With r2SCAN, we obtain for LaY3 (Pm-3m) (no spin) a B0 of 34 GPa.

With r2SCAN+rVV10, we obtain for K₂HgSe₂ (Ibam) a B0 of 23 GPa.

Calculations on CeZrF₇ (P2₁) with r2SCAN+U yield a B0 of 46 GPa.

Calculations on GdNiZn (P-62m) with PBE yield a B0 of 82 GPa.

With r2SCAN, we obtain for BaCo₂Si₂ (I4/mmm) a B0 of 78 GPa.

Calculations on NiBe5 (F-43m) with PBE yield a B0 of 144 GPa.

Calculations on NaMnO2 (I41/amd) with r2SCAN+U yield a B0 of 120 GPa.

With r2SCAN, we obtain for RbRh₂Sb₂ (I4/mmm) a B0 of 40 GPa.

Calculations on PtSbTe (P2₁3) with r2SCAN yield a B0 of 101 GPa.

With r2SCAN, we obtain for LiSc2Be3Si3 (P63/mcm) a B0 of 81 GPa.

Calculations on KRuRhSb₂ (P4/nmm) with r2SCAN yield a B0 of 37 GPa.

Calculations on AsF (P2₁/m) with r2SCAN+rVV10 yield a B0 of 24 GPa.

Calculations on Co₄BP₃ (Pm) with r2SCAN yield a B0 of 226 GPa.

Calculations on mäkinenite (NiSe) with r2SCAN yield a B0 of 74 GPa.

Calculations on Ni₆Ge₂Si (P-62m) with PBE yield a B0 of 154 GPa.

Calculations on HoScO2Br2 (Pmmn) with r2SCAN+rVV10 yield a B0 of 41 GPa.

With PBE, we obtain for Eu₃Pt₇B₂ (R-3m) a B0 of 141 GPa.

Calculations on CoPSe (P2₁3) with r2SCAN yield a B0 of 144 GPa.

With r2SCAN+rVV10, we obtain for Eu₃Au₂Zn₂Sb₄ (P-3m1) a B0 of 56 GPa.

With r2SCAN, we obtain for HfMoSi (Pnma) a B0 of 197 GPa.

With r2SCAN, we obtain for GdHfF₇ (P2₁) a B0 of 53 GPa.

Calculations on AgPbI₃ (C2/m) with r2SCAN+rVV10 yield a B0 of 18 GPa.

With PBE, we obtain for NiTi₂Te₄ (C2/m) a B0 of 63 GPa.

Calculations on CaMg2P2 (P-3m1) with r2SCAN yield a B0 of 61 GPa.

Calculations on Os₂ZrSi (Fm-3m) (treated as non-magnetic) with r2SCAN yield a B0 of 262 GPa.

Calculations on Li₂EuGeS₄ (I-42m) with r2SCAN yield a B0 of 45 GPa.

Calculations on PrAlSi₂ (P-3m1) with r2SCAN yield a B0 of 81 GPa.

Calculations on LuAgTl (P-62m) with r2SCAN yield a B0 of 78 GPa.

With r2SCAN+rVV10, we obtain for RbY2CuS4 (Cmcm) a B0 of 61 GPa.

With r2SCAN, we obtain for NpZrC₂ (P4/nmm) a B0 of 159 GPa.

Calculations on chalcopyrite CuAlSe₂ with r2SCAN yield a B0 of 72 GPa. In experiments on CuAlSe2 (I-42d), the bulk modulus is 84 GPa (chalcopyrite).

Calculations on NiCuZn2 (P4/mmm) with r2SCAN yield a B0 of 149 GPa.